[HSE06] HZO (HfZrO4) (#7), gallium–aluminum complex (Ga_{Hf}–Al_{Hf}), polar orthorhombic phase, Hf and Zr in alternate (001) planes, charge -1, spin 1/2, about C1 symmetry, nucleus: Zr with 7 O at 2.02 to 2.31 Å, 2.22 Å from the atom with the most spin (remark: this charge is never the stable one; the isotropic part is numerically unsure by about 3 MHz; the isotropic part lacks core polarization): ⁹¹Zr principal hyperfine coupling constant of smallest magnitude = 5.44 MHz, A(⁹¹Zr) principal value (middle in magnitude) = 6.69 MHz, ⁹¹Zr hyperfine interaction tensor eigenvalue of greatest magnitude = 7.28 MHz
[HSE06] monoclinic zirconia, magnesium–hafnium complex (Mg_{Zr}–Hf_{Zr}), charge -1, spin 1/2, about C1 symmetry, nucleus: Zr with 7 O at 2.05 to 2.26 Å, 4.73 Å from the atom with the most spin (remark: this charge is never the stable one; the isotropic part is numerically unsure by about 3 MHz; the isotropic part lacks core polarization): ⁹¹Zr principal hyperfine coupling constant of smallest magnitude = -0.39 MHz, A(⁹¹Zr) principal value (middle in magnitude) = -0.43 MHz, ⁹¹Zr hyperfine interaction tensor eigenvalue of greatest magnitude = -2.74 MHz
[HSE06-D3(BJ)//r²SCAN+rVV10] otherwise bare InN(10-10), reaction Al(CH3)2* → AlCH3* + CH3* (decomposition of an adsorbed fragment; the group's CH3 moves to a surface In atom that is three or more bonds from its site, and its Al atom bonds to a surface N atom that is two bonds from its site) at two bonded surface atoms (In-H and N-Al(CH3)2), 1.61 nm² cell (remark: not checked against measurements; the initial surface has a lower form): reaction energy = -0.30 eV
[r²SCAN] 2H-tungsten diselenide, hydrogen–oxygen complex (H_{i}–O_{Se}), 2H polytype, at the measured lattice, charge 0, C3v symmetry, local vibrational mode: the highest of 4, mainly a stretch of O-H: proportion of the vibrational mode's kinetic energy localised on the hydrogen of the defect = 0.94, proportion of the vibrational mode's kinetic energy localised on the oxygen of the defect = 0.06, polar angle θ of the displacement relative to c (defect H) = 0 °